DFT results

At the AM05 level, a neutral Pb monovacancy (V_Pb) (site 2 of 4) in ordered PbSnS₁.₇₅Se₀.₂₅ (space group Pm) (32-atom cell, from the pure elements) (remark: doubtful: it includes the strain energy of another functional's geometry) shows a formation energy of 1.48 eV.

At the DFT-PBEsol level, VSn2 (space group P6222) shows a magnetic moment of 0.15 μ_B/atom.